Task: estimate the HSE12 result for a neutral vacancy on the ruthenium sublattice (V_Ru) in Zr2RuGa3 (space group #194) (36-atom cell).
Answer: electronic density of states near the Fermi level (within about 0.4 eV) 0.475 states/eV per atom